[r2SCAN+rVV10] bilayer of BiTeI (I-Bi-Te from the bottom) on BiTeI (Te-Bi-I from the bottom) with its upper layer shifted 1/6 of the cell's long diagonal from AbC CbA stacking, sites lettered from the bottom, anions in capitals, AbC AcB is at 1/3 (remark: not checked against measurements): energy relative to AbC AcB stacking = 49.14 meV per unit cell, interlayer spacing between the facing atomic planes = 3.776 Å, electrostatic potential step (vacuum above minus below) = 0.6 mV
[rev-vdW-DF2] 4H-SiC(0001), with one OH on each top Si atom, ordered monolayer of the silanetriol C11H26O4Si (O-H* + R-Si(OH)3 → O-Si(OH)2R* + H2O, R = 11-hydroxyundecyl), 4.88 molecules per nm², 2 per cell (remark: this kind of calculation missed its lab check; on the hexagonally stacked one of this polytype's two terraces; the silanes aren't cross-linked): monolayer thickness (from the uncoated surface's top atom to the molecules', not counting H) = 16.0 Å